- diamond cubic Si (space group Fd-3m), Bi on Si's site next to Te on Si's site, net spin 1 μB at charge +2 and 0 μB at charge +1: HISS (remark: one charge is never the lowest (negative U); it has rearranged away from the named sites; the pair isn't bound at some charges; this method missed its lab check) ε(+2/+1) − E$_{v}$ 0.28 eV, E$_{c}$ − ε(+2/+1) 1.14 eV
- (001)-oriented monoclinic HfO$_{2}$ after surface hydroxylation (7.6 × 10¹⁴ OH/cm² in bridging sites), Ta atom (in C12H29N3Ta; bonded to 3 N, and to 3 O of the surface) of the adsorbed product of the step O-H* + Ta(NtBu)(NEt2)3 → O-Ta(NtBu)(NEt2)2* + HNEt2, θ = 0.95 nm⁻²: PBEsol ΔSCF on r2SCAN+rVV10 geometries (remark: its lab check passed, but had no case like this; its calibration, in a metal, may not carry over; the product may have lower forms; less sure for a transition metal in a compound) BE(Ta 4f7/2) relative to E$_{vac}$ of the surface prior to adsorption (single-line experimental calibration) 28.86 eV
- clean β-Si$_{3}$N$_{4}$(0001) slab, C atom (bonded to O and 2 C, and to N of the surface; one of 2 alike) of intact adsorbed hexafluoroacetylacetone (enol), θ = 0.67 nm⁻²: r2SCAN ΔSCF on r2SCAN+rVV10 geometries (remark: its lab check passed, but had no case like this; the surface is metastable, as it has a lower form; at best metastable, as a reacted form is lower) BE(C 1s) relative to E$_{vac}$ of the surface prior to adsorption (single-line experimental calibration) 294.04 eV
- the reaction Mo((CH3)3CN)2(N(CH3)2)2(g) + 2 SiH3CH3(g) → MoSi2(s) + 2 CH3C(CH2)CH3(g) + 2/3 CH2CCH2(g) + 2 CH3NCH2(g) + 20/3 H2(g) + N2(g): ωB97M-V with measured sublimation enthalpies and rev-vdW-DF2's formation energy of the solid (remark: this method missed its lab check) ΔH(298 K) of reaction 2.52 eV
- Gd in place of Hf paired with a vacancy of O at the 180° domain wall on (100) in polar orthorhombic (Pca21) HfO2, with the tetragonal pattern reversed and the polar layers in register, charge +1, defect at (0, 0, 0) and (0.25, -0.25, 0.25) of the non-polar parent's cell, 3-fold O site, one defect per 51 Å² of wall: LDA on r2SCAN+rVV10 geometries (remark: not checked against measurements; uncorrected for its images' field, which can attract the wall) abs(ΔE) between the two domains 0.015 eV
- (101) face of α-cristobalite (SiO$_{2}$) bearing 4.9 single silanols (≡Si–OH) per square nanometre, reaction O-InMe2* + H2O2 → O-InMe(OMe)* + H2O (oxidant's insertion; following O-H* + InMe3 → O-InMe2* + CH4; the grafted In is bonded to one O and one OH of the surface), calculated in a cell of 1.63 square nanometers: HSE06-D3(BJ)//r2SCAN+rVV10 with a ωB97M-V cluster correction (remark: not checked against measurements) reactant adsorption energy (negative if bound) -0.86 eV
- O at a subsurface interstitial site of Si-terminated NbSi$_{2}$(10$\bar{1}$2), least strongly bound atom of the O adlayer (9.8 nm⁻², 10 per cell), lowest-energy site at a depth of 2.15 to 4.3 Å, other adatoms remaining on the surface: rev-vdW-DF2 (remark: this method missed its lab check on pure metals; the layer reconstructs the surface, and other reconstructions may be lower; reference state: metastable, as a structure with one of the layer's atoms under the surface lies lower) energy with respect to surface-adsorbed O 2.66 eV
- aqueous cleavage of the Ge-Ge bond of GeH3-GeH3 (a cluster model of germanium) by NH2O⁻, 3 more waters included explicitly, 1 mol dm⁻³ etchant, proceeds directly with no adduct: r2SCAN-D4/SMD//B3LYP-D4 (remark: this method missed its lab check; ωB97M-V's barriers for Ge and SiGe are far above those from measured etch rates) ΔG‡(25 °C, largest rise from reactants or any earlier minimum) 107.3 kJ mol⁻¹, log10 of the reaction rate per bond in 1/s from the Eyring equation at 25 °C with 1 M etchant -6.0
- amorphous Y2O3, reaction Y-O + NH3 → Y-NH2 + H-O of one molecule with one Y-O bond, at one 2.19 Å bond picked for a low transition state, with the attacked Y bonded to 6 O, and the leaving O to 3 Y at angles of 113° and 124° to the bond, with the molecule beside it, before it reacts: r2SCAN+rVV10 (remark: a learned potential made the glass; other bonds change too) distance between the attacked Y and the leaving O 2.22 Å, Y(attacked)–N(molecule) distance 2.94 Å, r(N_mol···H_transferred) 1.05 Å, distance between the leaving O and the transferred H 1.73 Å
- initially bare amorphous Al2O3, after replacing 0.9 O per nm² by 2 Br each, 1.11 nm² cell: r2SCAN+rVV10 (remark: a rebuilt layer, which a real surface needn't reach; from a provisional projection; one patch of a glass that a learned potential made) initial-state average ICOHP of the back bonds to O left unbroken, for surface Al that gains 1 added Br neighbours -5.87 eV, ICOHP_avg,after of retained Al–O back bonds for surface Al coordinated by 1 added Br -5.61 eV
- α-GaN, Fe–Be complex (Fe$_{Ga}$–Be$_{i}$), charge +2, spin 5/2, about Cs symmetry, nucleus: N with 3 Ga at 1.94 to 1.96 Å and 1 Fe at 1.96 Å, 1.96 Å from the atom with the most spin: r2SCAN on HSE06 geometries (remark: in a test radical the isotropic part was over 25% off the all-electron value) isotropic ¹⁴N hfcc 6.64 MHz, axial part b of the ¹⁴N hyperfine interaction (A∥ = a$_{iso}$ + 2b) 1.00 MHz
- (2×2) phase of fcc-site O on Pt(111) at 1/4 ML coverage, C atom (in C5H5; bonded to H and 2 C, and to Pt of the surface; one of 3 alike) of the adsorbed product of the step RuCp2 → Ru(C5H5)* + C5H5*, θ = 0.94 nm⁻²: r2SCAN ΔSCF on r2SCAN+rVV10 geometries (remark: not checked against measurements; the program warned about the relaxation's electronic state; the product may have lower forms) C 1s CLS (reference: C bonded to H, 2 C and Ru in RuCp2 gas, adsorbate-free surface WF added) -0.51 eV, initial-state part of the C 1s shift (relative to C bonded to H, 2 C and Ru in gaseous RuCp2, after adding the adsorbate-free surface's work function) 2.06 eV, final-state (screening) part of the C 1s shift (relative to C bonded to H, 2 C and Ru in gaseous RuCp2, after adding the adsorbate-free surface's work function) -2.57 eV
- H-doped Cu(100) (one substitutional dopant, site 5.4 Å below the surface), H at the side of the vacancy, vacancy formation included: rev-vdW-DF2 H z-coordinate relative to the top atoms of the clean slab (positive towards vacuum) -7.08 Å, H offset from the lattice site 1.72 Å, H–Cu nearest-neighbour distance 1.82 Å, H Bader charge -0.21 e, largest host-lattice atomic displacement u$_{max}$ 0.03 Å
- V at the coincidence interface of Mo(110) with O-terminated α-quartz SiO2(0001), most stable site, one solute atom per 1.19 nm², matched at 17:6 surface cells, rotated by 4.7°, SiO2 strained by -0.9% and -4.3%: r2SCAN (remark: an idealized interface, with no sites tried inside the SiO2; the partner has distorted) closest V-O separation at the solute atom 1.97 Å, closest V-Mo separation at the solute atom 2.57 Å, closest V-Si separation at the solute atom 2.70 Å, net atomic charge of the V solute (Bader) 0.96 e, magnetic moment of the V solute (Hirshfeld) 0.00 μ_B, Voronoi volume of the V solute 14.1 Å^3
- 4H-SiC, Be–Mg complex (Be$_{Si}$–Mg$_{Si}$), 4H polytype, charge 0, spin 1, on the hexagonal site of Si and the hexagonal site of Si, about C1 symmetry, nucleus: C with 3 Si at 1.86 to 1.90 Å, 5.52 Å from the atom with the most spin: HSE06 (remark: may be spin-contaminated) smallest-magnitude principal value of the ¹³C hyperfine tensor -7.12 MHz, intermediate-magnitude principal value of the ¹³C hyperfine tensor -7.48 MHz, A(¹³C) principal value (largest in magnitude) -52.9 MHz, core-polarization contribution to the ¹³C isotropic hyperfine coupling constant 17.3 MHz
- Nb adatom on Mo(110), without surface reaction: RPBE (remark: the same calculation in r2SCAN+rVV10 missed its lab check) binding energy relative to the free atom (positive = bound) 5.70 eV